DFT results

rhombohedral molybdenum disulfide, sulfur 2p core state, reference: 2H-TaS2, in space group 194
functional: r²SCAN
core-level binding energy referenced to the VBM: 161.81 eV
core-level shift (CLS): 1.00 eV
initial-state contribution to the binding energy shift: 0.84 eV
final-state contribution to the core-level shift: 0.16 eV

BaAl2Sb2O7 (R32), electrons
functional: HSE06 with spin–orbit coupling
Seebeck coefficient at 600 K and a carrier concentration of 1e+18 cm⁻³: -664 uV/K
Seebeck coefficient at 600 K and a carrier concentration of 1e+19 cm⁻³: -466 uV/K
Seebeck coefficient at 600 K and a carrier concentration of 1e+20 cm⁻³: -268 uV/K
Seebeck coefficient at 600 K and a carrier concentration of 1e+21 cm⁻³: -83 uV/K